First-principles data

Task: estimate the r²SCAN result for K₄HCl₂Br (space group P2/m, No. 10).
Answer: avg. NN distance at the K site (6 neighbors) 3.146 angstrom

Q: What does AM05 give for Pd₂AgSn₂ (space group P3̄m1, No. 164)?
A: The density of states N(E) averaged over approximately E_F ± 0.2 eV is 0.301 states/eV per atom.

Q: What does AM05 give for ScHfTi4 (space group P-6) (remark: doubtful: it includes the strain energy of another functional's geometry)?
A: The mixing enthalpy with respect to P6̄2m ScTi₅ and P6̄2m ScHf₅ is 20.55 meV per atom.

Q: What does rev-vdW-DF2 give for Hf₃Te₂ (space group I4/mmm, No. 139) (+3% uniaxial strain parallel to [100])?
A: The density of states N(E) averaged over approximately E_F ± 0.2 eV is 0.537 states/eV per atom, the ΔE vs. the undeformed cell is 6.562 meV per atom and the uniaxial stress (tension positive) is 2.925 GPa.

Q: What does HSE06+D3(BJ) give for AsS₂ (space group C2/m, No. 12)?
A: The volume is 20.0 A^3/atom.

Q: What does Stillinger-Weber (force field) give for 8H-zinc sulfide (space group P6₃mc, No. 186)?
A: The lowest optical phonon frequency at Γ (imaginary shown as negative) is 29.54 1/cm.

Task: estimate the MACE-MPA-0 (machine-learned potential) result for Ta₂CuAs₄ (space group P4̄m2, No. 115).
Answer: enthalpy of formation -0.13 eV per atom

Task: estimate the GGA-PBEsol result for NaGaIn₂I₆ (space group R3̄, No. 148).
Answer: CBM effective mass 1.28 m_0

Q: What does GGA-PBEsol give for antimony pentoxide (space group Fdd2, No. 43) ((001) plane strained biaxially by +2%) (remark: doubtful: two programs disagree under PBEsol)?
A: The ΔE vs. the undeformed cell is 2.770 meV per atom and the average in-plane normal stress (+ tensile, − compressive) is 0.925 GPa.

Q: What does HSE06 give for CuSc₂ZrO (space group P4/mmm, No. 123)?
A: The density of states N(E) averaged over approximately E_F ± 0.2 eV is 0.342 states/eV per atom, the Voigt–Reuss–Hill shear modulus is 85.75 GPa, the Young's modulus E in the Hill approximation is 208.5 GPa, the second-order elastic constant C11 is 229.4 GPa, the second-order elastic constant C12 is 63.13 GPa and the second-order elastic constant C13 is 58.97 GPa.

Q: What does vdW-DF-cx give for Zr2Ti2GeSi (space group P4mm)?
A: The density of states N(E) averaged over approximately E_F ± 0.2 eV is 0.870 states/eV per atom.

Task: estimate the GGA-PBEsol result for BaCaGe4O10 (space group P1).
Answer: calculated band gap 2.37 eV

Task: estimate the HSE06 result for iron diboride (space group P6₃/mmc, No. 194).
Answer: calculated band gap 0.00 eV

Task: estimate the optB88-vdW result for Rb₂NaRhI₂Br₄ (space group C2/m, No. 12).
Answer: volume 34.6 A^3/atom

Q: What does GGA-PBEsol give for LaZnGa₃ (space group I4̄m2, No. 119)?
A: The Poisson's ratio (Hill) is 0.336, the polycrystalline longitudinal elastic wave velocity v_l is 4.080 km/s, the transverse sound velocity v_t of the polycrystalline aggregate is 2.028 km/s and the θ_D from the mean sound velocity is 252.7 K.

Q: What does LDA give for MgRuO₄ (space group Pnc2, No. 30) ((001) plane strained biaxially by +0.8%)?
A: The density of states N(E) averaged over approximately E_F ± 0.4 eV is 0.600 states/eV per atom, the ΔE vs. the undeformed cell is 0.810 meV per atom and the average in-plane normal stress (+ tensile, − compressive) is 2.004 GPa.

Task: estimate the TPSS result for Si₃Ge₅ (space group P4̄3m, No. 215).
Answer: calculated band gap 0.44 eV

Task: estimate the GGA-PBEsol result for MgCdZn₃S₅ (space group R3m, No. 160).
Answer: CBM effective mass 0.17 m_0

Q: What does LDA give for wolframite indium niobate?
A: The enthalpy of formation is -2.59 eV per atom.

Task: estimate the r²SCAN0 result for beryllium oxide (space group F4̄3m, No. 216).
Answer: calculated band gap 9.99 eV
Measurements on BeO (P63mc) find a band gap of 10.5 eV (300 K, average over anisotropy).

Task: estimate the r²SCAN result for SnSi4O9 (space group C2).
Answer: static dielectric constant κ 14.5

Q: What does r²SCAN+SOC give for Sr₄As₂BrI (space group R3̄m, No. 166)?
A: The volume is 34.7 A^3/atom.

Task: estimate the HSE03+SOC result for HfCuNi₃Zn (space group R3m, No. 160).
Answer: density of states N(E) averaged over approximately E_F ± 0.2 eV 0.488 states/eV per atom

Task: estimate the GGA-PBEsol result for ZrGa₂Si (space group P4/mmm, No. 123) (cell parameters taken from ZrGa₂Al).
Answer: calculated band gap 0.00 eV

Task: estimate the mTASK result for LaLuCu₂O₂Se₂ (space group P4mm, No. 99).
Answer: calculated band gap 2.34 eV

Task: estimate the GGA-PBEsol result for alpha-PbO2-type germanium dioxide (applied [010]–[100] shear of +4.5%).
Answer: ΔE vs. the undeformed cell 9.473 meV per atom and shearing stress 7.260 GPa

Q: What does WC give for hcp rubidium (remark: doubtful: it includes the strain energy of another functional's geometry)?
A: The energy relative to bcc is 1.46 meV per atom.

Q: What does r²SCAN give for In₃Al₂PSb₄ (space group R3m, No. 160)?
A: The volume is 30.9 A^3/atom.

Task: estimate the HSE06 result for Pb₄SnSTe₄ (space group R3̄m, No. 166) ((101̄0) plane strained biaxially by -1%).
Answer: lowest optical phonon frequency at Γ (imaginary shown as negative) -25.04 1/cm

Q: What does HISS give for MgLaCu2 (space group Fm-3m)?
A: The calculated band gap is 0.00 eV.

Q: What does SCAN give for LaYGaSn (space group Amm2, No. 38) (cell parameters taken from LaYGaAl)?
A: The density of states N(E) averaged over approximately E_F ± 0.2 eV is 0.766 states/eV per atom and the average Fermi velocity is 2.877 10⁵ m/s.

Task: estimate the PBEsol+DMFT result for Y₂PdRh (space group P4/mmm, No. 123).
Answer: largest lasting magnetic moment of any d shell in the paramagnetic regime 0.066 Bohr magnetons, maximum equal-time d-shell moment 1.194 Bohr magnetons and quasiparticle mass renormalisation 1.054